With r2SCAN+rVV10, we obtain for the 2-cation-layer free-standing (10-10) slab of hexagonal wurtzite AlN (P63mc) (zero adsorbate coverage) (remark: not checked against measurements; it may have no barrier to the lower form; only metastable) a mean surface M–(μ_3-N) bond distance of 1.79 Å, an average Bader charge of 3-fold coordinated surface N of -2.33 e, a mean surface M–(μ_4-N) bond distance of 1.89 Å and an average Bader charge of 4-fold coordinated surface N of -2.42 e.
With r2SCAN+rVV10, we obtain for the 5-cation-layer free-standing (0001) slab of hexagonal wurtzite GaN (P63mc) (zero adsorbate coverage) (remark: not checked against measurements; it may have no barrier to the lower form; only metastable) a mean cation–N bond length for 3-coordinate N on the negatively polarized surface of 1.87 Å and an average net Bader charge of N with 3 cation neighbors at the P− surface of -1.41 e.
With r2SCAN+rVV10, we obtain for an unsupported 8-cation-layer (110) slab cleaved from ferroelectric o-HfO2 (Pca21) (c as polar axis, both surfaces N-substituted, each with 1 × 2 N replacing 1 × 3 O per 36 Å²) (remark: not checked against measurements) a mean surface M–(μ_3-N) bond distance of 2.13 Å, an average Bader charge of 3-fold coordinated surface N of -1.77 e, a mean surface M–(μ_3-O) bond distance of 2.10 Å and an average Bader charge of 3-fold coordinated surface O of -1.31 e.